Computed values

Crystal, Space group, System, Functional, Remark, Result, measured
GaAs, -, "(110) slab, film thickness 6.1 Å", PBE+D3(BJ), -, electron affinity (EA) 4.65 eV, "electron affinity 4.05 eV (single crystal, (110) face, cleaved surface)"
Sc4SeTe2S3, -, sheet, PBE, doubtful, valence band maximum below the vacuum level 4.83 eV, -
hexagonal diamond (C), -, "(10-11) slab, 4.8 Å slab, dangling bonds saturated with H", PBE+D3, -, electron affinity (EA) 0.89 eV, -
MgZnSi2N4, Pc, -, revPBE+D3(BJ), -, calculated width of the largest electronic gap close to EF 3.601 eV; calculated electronic gap between occupied and empty levels 3.601 eV, -
orthorhombic ordered Mg0.8Zn0.2O, Immm, "In dopant on a Zn site, 1/5 substitution", PET-OMat-S (machine-learned potential), -, ΔE_sub 1.96 eV, -
hexagonal CaAgAs, P63/mmc, "(11-20) slab, film thickness 6.6 Å", PBEsol, -, workfunction 4.44 eV, -
monoclinic Cd2HfSnO6, Cm, -, PW91, -, conduction-band effective mass 0.28 m₀, -
GaAl2As3, P3m1, "Hg substituting for Ga, 1 in 4", r2SCAN, -, "a-axis length 4.022 Å; c-axis length 9.940 Å; ⟨dNN⟩ (dopant site, 4-fold coordination) 2.608 Å; change in cell volume per atom 1.638 %", -